First-principles data

Cl₂NbS₂ (space group C2/m), -3.6% uniaxial strain along [001] | r²SCAN | reciprocal of the direction-averaged inverse hole effective mass 1.942 m_e
Al₂AsSb (space group P4̄m2), -1% uniaxial strain along [100] | r²SCAN | reciprocal of the direction-averaged inverse hole effective mass 0.221 m_e | energy difference ΔE with respect to the unstrained lattice 0.817 meV/atom | uniaxial tensile stress (negative in compression) -1.007 GPa
Al₂GaInS₆ (space group R3) | r2SCAN+rVV10 | reciprocal of the direction-averaged inverse hole effective mass 0.671 m_e
ZrTiPd2Sn2 (space group P-4m2) | PBEsol | reciprocal of the direction-averaged inverse hole effective mass 0.752 m_e | G_VRH 57.00 GPa | E_VRH 149.5 GPa | stiffness matrix element C11 214.5 GPa | stiffness matrix element C12 81.76 GPa
AlCdGa₃MgO₈ (space group R3m) | LDA (remark: doubtful) | reciprocal of the direction-averaged inverse hole effective mass 1.145 m_e
Cs₂F₂GaH₄Li (space group C2/m), +2% uniaxial strain along [001] | GLLB-SC (remark: doubtful) | reciprocal of the direction-averaged inverse hole effective mass 1.573 m_e
Sn3GeSi2N8 (space group Pm), -2.4% biaxial strain in the (001) plane | PBE+D3 (remark: doubtful) | reciprocal of the direction-averaged inverse hole effective mass 1.647 m_e
Al₂InN₄Sc (space group P3m1), -0.75% biaxial strain in the (11-20) plane | rSCAN | reciprocal of the direction-averaged inverse hole effective mass 0.781 m_e | energy difference ΔE with respect to the unstrained lattice 1.445 meV/atom | average in-plane stress (tensile positive) -2.327 GPa
La₄LuO₁₂Sc₃ (space group P1̄), +2% uniaxial strain along [001], other dimensions held | PBEsol (remark: doubtful) | reciprocal of the direction-averaged inverse hole effective mass 1.089 m_e
Br₄HgZn, atomically thin sheet, +3.6% biaxial strain in its plane | PBEsol | reciprocal of the direction-averaged inverse hole effective mass 0.947 m_e | energy difference ΔE with respect to the unstrained lattice 13.68 meV/atom | average in-plane stress (tensile positive) 1.397 N/m
AlGaInP₃ (space group Cm), +1.5% biaxial strain in the (100) plane, other dimensions held | r²SCAN | reciprocal of the direction-averaged inverse hole effective mass 0.247 m_e
AsFeS (space group P2₁/c), -2.25% biaxial strain in the (001) plane | PBE (remark: doubtful) | reciprocal of the direction-averaged inverse hole effective mass 1.486 m_e